First-principles data

Mg2Ge3O8 (C2/m) by r2SCAN meta-GGA => averaged Mg self-IFC 162 N/m, averaged Ge self-IFC 463 N/m, averaged O self-IFC 266 N/m